Computed values

[r²SCAN] HfPd₅As (P4/mmm): mean Bader charge (Hf) = 1.88 e, mean Bader charge (Pd) = -0.39 e, mean Bader charge (As) = 0.05 e
[r²SCAN] SrIr₄Ge₆ (I4̄2m): mean Bader charge (Sr) = 1.40 e, mean Bader charge (Ir) = -0.89 e, mean Bader charge (Ge) = 0.36 e
[r²SCAN] Zr₆ON (R32): mean Bader charge (Zr) = 0.58 e, mean Bader charge (O) = -1.50 e, mean Bader charge (N) = -1.98 e
[r2SCAN+rVV10] YAsO3 (R-3): mean Bader charge (Y) = 2.26 e, mean Bader charge (As) = 1.77 e, mean Bader charge (O) = -1.34 e
[r²SCAN] BaYMn₂S₅ (P4/mmm): mean Bader charge (Ba) = 1.56 e, mean Bader charge (Y) = 2.07 e, mean Bader charge (Mn) = 1.26 e, mean Bader charge (S) = -1.23 e
[r2SCAN+rVV10] K₂Sn₃Br₈ (C2/m): mean Bader charge (K) = 0.86 e, mean Bader charge (Sn) = 1.19 e, mean Bader charge (Br) = -0.66 e
[r2SCAN+rVV10] cubic KCaCl₃: mean Bader charge (K) = 0.92 e, mean Bader charge (Ca) = 1.58 e, mean Bader charge (Cl) = -0.83 e
[r²SCAN] Zn₃Mo₂O₉ (P2₁/m): mean Bader charge (Zn) = 1.42 e, mean Bader charge (Mo) = 2.74 e, mean Bader charge (O) = -1.08 e
[r2SCAN+rVV10] C₁₁H₁₀F₂O₂ (P1̄): mean Bader charge (C) = 0.25 e, mean Bader charge (H) = 0.11 e, mean Bader charge (O) = -1.25 e, mean Bader charge (F) = -0.68 e
[r2SCAN+rVV10] SiSeS (Ima2): mean Bader charge (Si) = 2.49 e, mean Bader charge (Se) = -1.14 e, mean Bader charge (S) = -1.35 e
[r2SCAN+rVV10] Rb₂(O₂)Br₂ (P3̄m1): mean Bader charge (Rb) = 0.85 e, mean Bader charge (Br) = -0.81 e, mean Bader charge (O) = -0.04 e
[r2SCAN+rVV10] Ba₂Sr₃Sb₃ (P6₃/mcm): mean Bader charge (Ba) = 1.21 e, mean Bader charge (Sr) = 1.29 e, mean Bader charge (Sb) = -2.01 e
[r2SCAN+rVV10] RaMgBiH (P3m1): mean Bader charge (Ra) = 1.37 e, mean Bader charge (Mg) = 1.51 e, mean Bader charge (Bi) = -2.07 e, mean Bader charge (H) = -0.82 e
[r²SCAN] Rb₃CuO₂ (P2₁/c): mean Bader charge (Rb) = 0.78 e, mean Bader charge (Cu) = 0.34 e, mean Bader charge (O) = -1.34 e
[r²SCAN] V6AuAl5 (Immm): mean Bader charge (V) = 0.35 e, mean Bader charge (Au) = -2.49 e, mean Bader charge (Al) = 0.08 e
[r²SCAN] CrPd₅As (P4/mmm): mean Bader charge (Cr) = 1.00 e, mean Bader charge (Pd) = -0.24 e, mean Bader charge (As) = 0.21 e
[r²SCAN] FrHg3F9 (P6/mmm): mean Bader charge (Fr) = 0.96 e, mean Bader charge (Hg) = 1.56 e, mean Bader charge (F) = -0.63 e
[r2SCAN+U] Cu₂GaF₆ (Pnnm): mean Bader charge (Cu) = 1.16 e, mean Bader charge (Ga) = 2.19 e, mean Bader charge (F) = -0.75 e
[r2SCAN+rVV10] Sn6PTe3S2 (C2/m): mean Bader charge (Sn) = 0.83 e, mean Bader charge (P) = -0.99 e, mean Bader charge (Te) = -0.66 e, mean Bader charge (S) = -1.00 e
[r²SCAN] La₃Au₂Al₄ (C2/m): mean Bader charge (La) = 1.36 e, mean Bader charge (Au) = -2.76 e, mean Bader charge (Al) = 0.36 e
[r²SCAN] MgTiCu₄ (P4/mmm): mean Bader charge (Mg) = 1.56 e, mean Bader charge (Ti) = 1.35 e, mean Bader charge (Cu) = -0.73 e
[r²SCAN] Na3Np2VN6 (C2/m): mean Bader charge (Na) = 0.84 e, mean Bader charge (Np) = 2.28 e, mean Bader charge (V) = 1.80 e, mean Bader charge (N) = -1.48 e
[r²SCAN] TaNb₂Ru (F4̄3m): mean Bader charge (Ta) = 0.60 e, mean Bader charge (Nb) = 0.43 e, mean Bader charge (Ru) = -1.46 e
[r2SCAN+rVV10] CH₈BLiN₂O (C2/c): mean Bader charge (Li) = 0.90 e, mean Bader charge (B) = 1.77 e, mean Bader charge (C) = 2.04 e, mean Bader charge (O) = -1.36 e, mean Bader charge (N) = -1.29 e, mean Bader charge (H) = -0.10 e